Calculated properties

With N12, we obtain for ZrAlZn in I4mm a DOS near EF (about ±0.2 eV) of 0.562 states/eV per atom and an average band velocity magnitude at EF of 4.796 10⁵ m/s.
Calculations on SiC in P4₂/mnm (uniaxial strain ε = -2% along [100]) with r2SCAN+D4 yield a strain energy Es of 4.700 meV per atom and an applied uniaxial stress (σ > 0 for tension) of -6.784 GPa.
Calculations on Ga₂Al₃P₄As in Imm2 (+2.4% biaxial strain in (010), no Poisson relaxation) with GGA-PBEsol yield a computed Eg of 1.34 eV.
With DFT-LDA, we obtain for Ti₂Ta₂SeS in Imma a volume per atom of 16.7 Å3/atom.
Calculations on PtAl in Pmmn with GGA-PBEsol yield a lowest ω_opt(Γ) (< 0 if imaginary) of 44.10 1/cm.
Calculations on ZrIr2In in Pmmm with HSE yield a computed Eg of 0.00 eV.
With DFT-LDA, we obtain for Cs₂PdSe₂ in Immm a volume per atom of 29.9 Å3/atom.
With r²SCAN, we obtain for Ti2Au2NiCuZn2 in P-4m2 a heat of formation of -0.30 eV per atom.
Calculations on WZrS₂Se₂ in P3m1 (+1.6% biaxial strain in (0001), no Poisson relaxation) with r2SCAN+rVV10 yield a mean nearest-neighbour (NN) spacing of 2.548 Å, a shortest bond length from Se to its first coordination sphere of 2.582 Å and a maximum first-shell bond length around selenium of 2.673 Å.
With HSE, we obtain for Ti₆BP₂ in P6̄2m a compression modulus of 180 GPa.
Calculations on Y2ZnIn in Fm-3m (+1.5% biaxial strain in the (110) plane) with HSE (remark: without LO-TO splitting) yield a highest-frequency Γ mode without LO–TO splitting of 153 1/cm.
With DFT-LDA, we obtain for Zn₃CdP₈ in P1 (remark: doubtful: it includes the strain energy of another functional's geometry) a heat of formation of -0.20 eV per atom.
Calculations on CaAgSi₃ in I4mm with r2SCAN+SOC yield a volume per atom of 18.7 Å3/atom.
Calculations on AgHS in Aem2 with rVV10 yield a volume per atom of 18.8 Å3/atom.
With RPA@r2SCAN, we obtain for PtPdAg₄ in Pmmm a heat of formation of -0.02 eV per atom.
Calculations on In₃GaAl₂As₆ in Pmm2 with HSE yield a computed Eg of 1.24 eV.
With optB86b-vdW, we obtain for BaTiNiAs2 in I-4m2 a volume per atom of 21.4 Å3/atom.
With DFT-LDA, we obtain for MgAg₄Zn₂Ga in P4/mmm a computed Eg of 0.00 eV.
With r²SCAN, we obtain for WVN in C2/m a DOS near EF (about ±0.2 eV) of 0.551 states/eV per atom, an isotropically averaged Drude plasma energy of 3.359 eV and a bulk resistivity × MFP, directional mean of 14.33 10⁻¹⁶ Ω m².
Calculations on La6MoO12 in R-3 (+0.75% biaxial strain in the (10-10) plane) with r2SCAN+D3(BJ) yield a computed Eg of 2.79 eV.
Calculations on GaAl₂P₃ in I4̄m2 (uniaxial strain ε = +2.4% along [001]) with GFN1-xTB (tight binding) yield a volume per atom of 21.9 Å3/atom.
Calculations on MgZn₃Se₂Te₂ in P3m1 (P = 4 GPa) with r²SCAN yield a lowest ω_opt(Γ) (< 0 if imaginary) of 25.29 1/cm.
Calculations on PtBiTe in Pmn2₁ with r2SCAN+SOC yield a volume per atom of 26.5 Å3/atom.
Calculations on Ga₅P₂Sb₃ in I4̄m2 with DFT-LDA yield a heat of formation of -0.19 eV per atom.